compound  case  theory  remark  sublimation enthalpy at 298 K [kJ/mol]
solid Fe(C5H4SiMe3)2 (C5H4SiMe3 has SMILES C[Si](C)(C)c1cc[cH-]c1)  molecular crystal, space group P21/c, 2 formula units per primitive cell  r2SCAN-D4//rev-vdW-DF2  the same calculation in rev-vdW-DF2 missed its lab check on differences between like compounds  97.5
sublimation 1/2 Ga2(C7H17N2O)2(Me)4(s) → GaC9H23N2O(g) (C7H17N2O has SMILES CN(C)CC([O-])CN(C)C)  molecular crystal, space group P-1, 1 formula unit per primitive cell, hypothetical packing copied from the In analogue, an ordered model of a disordered crystal  r2SCAN-D4//rev-vdW-DF2  the same calculation in rev-vdW-DF2 missed its lab check on differences between like compounds  110.3
solid Ba(C14H23)2(thf) (C14H23 has SMILES CC(C)c1cc(C(C)C)c(C(C)C)[cH-]1)  molecular crystal, space group C2/c, 2 formula units per primitive cell, hypothetical packing copied from the Sr analogue  rev-vdW-DF2  this method missed its lab check on differences between like compounds; this functional's sublimation energies depend on the pseudopotentials  184.2
solid Ru(C11H17)(C7H5F6) (C11H17 has SMILES CCc1c(C)c(C)[c-](C)c1C, C7H5F6 has SMILES C=C(C=C([CH2-])C(F)(F)F)C(F)(F)F)  molecular crystal, space group P21, 2 formula units per primitive cell  rev-vdW-DF2  this method missed its lab check on differences between like compounds; this functional's sublimation energies depend on the pseudopotentials  107.7
solid Co(C7H10N2)2(C8H5F3NO)2 (C7H10N2 has SMILES CN(C)c1ccncc1, C8H5F3NO has SMILES [O-]C(=Cc1ccccn1)C(F)(F)F)  molecular crystal, space group P-1, 1 formula unit per primitive cell  r2SCAN-D4//rev-vdW-DF2  the same calculation in rev-vdW-DF2 missed its lab check on differences between like compounds; a free molecule has an imaginary mode  213.2
solid Cu(C7H11N2)(C6H12) (C7H11N2 has SMILES CC([NH-])=CC1=NCCC1, C6H12 has SMILES C=CC(C)(C)C)  molecular crystal, space group P212121, 4 formula units per primitive cell  PBE0-D4//rev-vdW-DF2  the same calculation in rev-vdW-DF2 missed its lab check on differences between like compounds  98.0